formula, method, me*[010] [mₑ], electron effective mass along a [mₑ], electron mass parallel to the c-axis [mₑ]
α-LiFePO4, r2SCAN+U, 3.8, 5.7, 11